DFT results

Calculations on SrSiP (R3) with PBEsol yield a formation energy per atom of -0.49 eV atom⁻¹.
Calculations on In2GeSiO7 (Cm) with RPBE (remark: doubtful: it includes the strain energy of another functional's geometry) yield a formation energy per atom of -1.70 eV atom⁻¹.